r²SCAN run on BaAg₂SnS₂Se₂ (C2), point defect P_Se, on 1 of 8 sublattice sites finished: cell length a = 10.85 Å, unit-cell parameter b = 7.341 Å, c = 6.993 Å, average distance from the impurity site to the 2 nearest atoms = 2.442 Å, atomic volume change ΔΩ/Ω0 = -1.569 %
HSE run on BaCaAu2 (Fm-3m), (110) surface, 5.3 Å film (remark: doubtful) finished: DOS near EF (about ±0.2 eV) = 0.493 states/eV per atom
MS1 run on ordered HgS₀.₂₅Se₀.₅Te₀.₂₅ (P1), neutral point defect Va_Se (site 1 of 2), 32-atom simulation cell, with respect to the elemental phases (remark: doubtful: it includes the strain energy of another functional's geometry) finished: ΔEf = 1.1 eV
HSE run on MgAgCl3 (P-31m), (10-10) surface, 11.4 Å film finished: ionisation energy = 8.2 eV
HSE run on Li₂TiN₂ (P3̄m1), (112̄0)-oriented surface, film thickness 6.1 Å finished: mean nearest-neighbour (NN) spacing = 1.933 Å, vertical distance between the film's topmost and bottommost nuclei = 5.009 Å, shortest interatomic distance = 1.872 Å
LDA run on rock salt lead telluride, point defect Hf_Pb, on 1 of 16 sublattice sites (remark: doubtful: the moment doesn't fit the electron count, so bands are partly filled on this k-mesh) finished: total magnetization of the cell = 0.615 μ_B, largest local magnetic moment (spin contribution) = 0.148 μ_B
LDA run on WV2O6 (P42/mnm), Sn substituting for V, 1 in 8 (remark: doubtful: it includes the strain energy of another functional's geometry) finished: substitution energy = 3.3 eV
PET-MAD-S 1.6 (machine-learned potential) run on Ti8Ta6Al (R-3) finished: GH = 41.59 GPa, E_VRH = 112.6 GPa, elastic modulus C11 = 196.4 GPa, elastic modulus C12 = 109.0 GPa, elastic modulus C13 = 86.41 GPa, elastic modulus C33 = 200.8 GPa
MACE-MPA-0+D3(BJ) (machine-learned potential) run on Li₄Nb₄SO₇ (Cm) finished: GH = 77.17 GPa, E_VRH = 198.1 GPa, highest Gamma-point phonon wavenumber of the calculated cell = 552.7 cm^-1, mixing enthalpy with respect to P63/mmc LiNbO₂ and P63/mmc LiNbS₂ = 72.22 meV/atom, VRH Poisson's ratio = 0.283, longitudinal wave velocity of the polycrystalline aggregate = 6.911 km/s
optB88-vdW run on NiAu₃ (C2/m) finished: DOS near EF (about ±0.4 eV) = 0.736 states/eV per atom
rMS-RPBEl run on Ba4ScNb3O12 (Im-3m) finished: DOS near EF (about ±0.4 eV) = 0.250 states/eV per atom
HSE run on NiAg₈ (I4/mmm), point defect Pt_Ag (next to 10 Ag and 2 Ni), on 1 of 24 sublattice sites finished: substitution energy = -0.2 eV
LDA run on ZnIn₅As₅Sb (Fmm2), well-separated dopants finished: calculated E_gap (HOMO-LUMO) = 0.000 eV
r²SCAN run on ordered CdS₀.₆Se₀.₂Te₀.₂ (Imm2), (100)-oriented surface, film thickness 6.4 Å finished: specific surface energy = 0.4 J m⁻²
r²SCAN run on Mg4Pd5Au4 (P-1), In substituting for Pd (next to 3 Au, 5 Mg and 4 Pd), 1 in 10 finished: cell length a = 4.090 Å, unit-cell parameter b = 7.546 Å, c = 7.489 Å, average distance from the impurity site to the 12 nearest atoms = 2.886 Å, atomic volume change ΔΩ/Ω0 = 1.854 %
HSEsol run on eta-Mn3N2 (I4/mmm) (remark: not the ground state) finished: calculated electronic band gap = 0.0 eV
MS-B86bl run on Y₈As₄PSe₃ (R3̄m), neutral point defect Oᵢ, 32-atom simulation cell, with respect to the elemental phases (remark: doubtful: it includes the strain energy of another functional's geometry) finished: ΔEf = -2.7 eV
RS-DDH run on Dion–Jacobson layered perovskite CsSr₂Nb₃O₁₀, point defect Ta_Nb (6-fold site), on 1 of 6 sublattice sites finished: calculated largest energy gap near the Fermi level = 3.979 eV, calculated E_gap (HOMO-LUMO) = 3.979 eV
GGA-PBEsol run on Au₄GaSnSb₂ (I4/mmm), (100)-oriented surface, film thickness 8.4 Å finished: specific surface energy = 0.5 J m⁻²
r²SCAN run on dihafnium silicide (Hf₂Si) (I4/mcm), point defect Ru_Hf, on 1 of 16 sublattice sites finished: DOS near EF (about ±0.4 eV) = 0.472 states/eV per atom
r²SCAN run on Ta4NiAl (P4/mcc), Sn substituting for Al, 1 in 4 finished: DOS near EF (about ±0.4 eV) = 0.668 states/eV per atom
HSE run on Ti3IrO (Cmcm), (110) surface, 11.4 Å film finished: calculated electronic band gap = 0.0 eV
vdW-DF-cx run on HfPtZn (Cmcm), (100)-oriented surface, film thickness 8.6 Å finished: WF = 4.0 eV
r²SCAN run on BaMg₂LaCo (P4/mmm), neutral point defect Va_La, 30-site supercell finished: DOS near EF (about ±0.4 eV) = 0.747 states/eV per atom
r²SCAN run on Ti₃Nb₃Si₄ (Amm2), point defect Mn_Ti (6-fold site), on 1 of 9 sublattice sites (remark: doubtful) finished: substitution energy = 1.8 eV
GGA-PBEsol run on KGaPH (P3m1) finished: elastic modulus C13 = 19.48 GPa, elastic modulus C33 = 41.45 GPa, elastic modulus C44 = 24.35 GPa, VRH Poisson's ratio = 0.223
r²SCAN run on Ti₃AuN₂ (P6₃/mmc), neutral point defect Va_Au, 48-site supercell finished: mean outward relaxation of the nearest neighbours around the defect = -0.017 Å, maximum atomic displacement in the host lattice = 0.043 Å
HSE run on FrY₂F₇ (Cmmm), neutral point defect Yᵢ, 30-site supercell finished: calculated largest energy gap near the Fermi level = 6.634 eV, calculated E_gap (HOMO-LUMO) = 0.682 eV, total magnetization of the cell = 1 μ_B, largest local magnetic moment (spin contribution) = 0.209 μ_B
BEEF-vdW run on Ti4PbSiN2 (P2/m) (remark: doubtful: it includes the strain energy of another functional's geometry) finished: mixing enthalpy with respect to R3̄m Ti₂PbN and R3̄m Ti₂SiN = 48.74 meV/atom
HSE run on TiPdGe (P6₃mc), (112̄0)-oriented surface, film thickness 8.4 Å finished: WF = 4.3 eV
HSE run on MgMnBi₂S₄Cl₂ (C2/m), (010)-oriented surface, film thickness 5.7 Å (remark: not the ground state) finished: mean nearest-neighbour (NN) spacing = 2.480 Å, vertical distance between the film's topmost and bottommost nuclei = 3.959 Å, shortest interatomic distance = 2.400 Å
r²SCAN run on Zn₇S₄Se₃ (R3), point defect I_Se, on 1 of 6 sublattice sites finished: substitution energy = 2.6 eV